## Cd5NiO6 in C2/m
r2SCAN results
mean bond length between the Cd site and its 6 nearest neighbours: 2.344 Å

## ThCdBr₆ in C2/m
r2SCAN+D3(BJ) results
mean bond length between the Cd site and its 6 nearest neighbours: 2.785 Å

## CdLi₂I₄ in C2/m
HSE06 results
mean bond length between the Cd site and its 6 nearest neighbours: 3.026 Å

## Cd₄SSe₂Te in P2/m
r2SCAN results
mean bond length between the Cd site and its 6 nearest neighbours: 2.870 Å